Computed values

Task: estimate the DFT-r2SCAN result for diffusion of the N_S-V_S complex in zinc-blende ZnS (path: the lowest for long-range travel, charge +1) (remark: not checked against measurements).
Answer: migration energy Em at ΔV/V0 = +1.5% (hydrostatic) 2.749 eV, migration energy at +2% biaxial strain in the (001) plane for the most favorable orientation 2.457 eV, activation energy for migration in the most favorable orientation, uniaxially stressed along [110] to -1% strain 2.712 eV and activation energy for migration in the most favorable orientation, uniaxially stressed along [110] to +1% strain 2.726 eV